{"formula": "WPt3S8", "sg": "P-3m1", "xc": "rev-vdW-DF2", "density of electronic states g(E) within roughly 0.4 eV on either side of the Fermi level [states/eV per atom]": 0.176}
{"formula": "Sr2CdSe3", "sg": "Immm", "xc": "MACE-MPA-0 (machine-learned potential)", "frequency of the lowest Γ-point optical mode (negative values denote imaginary frequencies) [1/cm]": -67.88}
{"formula": "Al4P3As", "sg": "R3m", "case": "(0001) biaxial strain, ε = -0.5%", "xc": "PET-OMat-S (machine-learned potential)", "κl,avg (300 K) [W/mK]": 46.26, "phonon thermal conductivity perpendicular to the c-axis at 300 K [W/mK]": 56.05, "directionally averaged lattice thermal conductivity at 300 K without isotope scattering [W/mK]": 46.26}
{"formula": "MnFe2Pt3", "sg": "P4/mmm", "xc": "HSE06 hybrid DFT", "remark": "not the ground state", "total magnetic moment per atom [Bohr magnetons per atom]": 2.10}